Computed values

At the MACE-MPA-0 (machine-learned potential) level, cerussite (PbCO₃) (Pnma) ((001) plane strained biaxially by +2%, remaining dimensions unchanged) shows a strain energy E_s of 3.892 meV/atom and an average in-plane stress (tensile positive) of 1.930 GPa.
At the PBE+D3(BJ) level, triclinic PtSSe (P1) shows a formation energy of -0.41 eV atom⁻¹.
At the PET-OMat-S (machine-learned potential) level, beta-Al₂Ca₃N₄ (uniaxial strain ε = +1% along [001]) shows a strain energy E_s of 0.590 meV/atom and a uniaxial stress (tension positive) of 1.393 GPa.
According to PBEsol, FePtNi6 (Pmm2) (+0.5% biaxial strain in the (001) plane) has a volume per atom of 11.2 Å3/atom.
According to PBE, InB2N3 (Cm) has a unit-cell parameter a of 4.805 angstrom, a lattice constant b of 8.250 angstrom, a cell length c of 3.582 angstrom, a calculated density of 4.468 g/cm^3, a mean nearest-neighbor separation of 1.569 angstrom and a β (conventional cell) of 110.9 °.
At the PBE level, a 2D slab of SnTiS₄ (+2% in-plane biaxial strain) shows a calculated lowest direct bandgap of 0.689 eV.
According to MACE-MPA-0 (machine-learned potential), tetragonal GeSnSSe (P4/mmm) has an elastic stiffness coefficient c44 of 13.25 GPa, an isotropic Poisson ratio (VRH) of 0.310, a polycrystalline longitudinal sound velocity of 4.225 km s⁻¹, an aggregate shear-wave velocity V_S of 2.217 km s⁻¹ and a θ_D from elastic constants of 255.9 K.
At the HSE06@PBE level, monoclinic GaAuO₃ (C2/c) shows a calculated lowest direct bandgap of 3.303 eV.
According to PBEsol, tetragonal BaO₂ (uniaxial strain ε = +1% along [100]) has an average electron effective mass of 0.56 m₀.
At the Tersoff (force field) level, Ge2Si3 (R3m) (+3% biaxial strain in the (0001) plane, other dimensions held) shows a strain energy E_s of 24.73 meV/atom and an average in-plane stress (tensile positive) of 5.877 GPa.
At the B3LYP level, Sc2TaVO8 (I-4) (-1% biaxial strain in the (001) plane) shows a calculated E_gap of 4.29 eV.
According to PBEsol, orthorhombic GaAlIn₂AsSb₃ (Amm2) ([001], [010] shear strain component = +1.8%) has a calculated E_gap of 0.00 eV.
At the LDA level, hexagonal SiC (P6₃/mmc) (remark: doubtful: it includes the strain energy of another functional's geometry) shows an energy relative to the R3m phase of 729.0 meV/atom.
According to rSCAN, monoclinic MnCdSe₂ (Pm) has an average electron effective mass of 0.17 m₀.
At the Stillinger-Weber (force field) level, CdHgZnSe3 (C222) shows a Hill shear modulus of 25.13 GPa, a Hill-averaged Young's modulus of 65.67 GPa, a largest normal-mode wavenumber at the simulation cell's Brillouin-zone center of 306.5 cm^-1, an energy relative to the ordered Imm2 structure of 0.286 meV/atom, an isotropic Poisson ratio (VRH) of 0.307 and a polycrystalline longitudinal sound velocity of 3.716 km s⁻¹.
According to PBEsol, a 2D slab of TiMoSe₃Te has a density of states N(E) averaged over approximately E_F ± 0.2 eV of 0.540 states/eV per atom.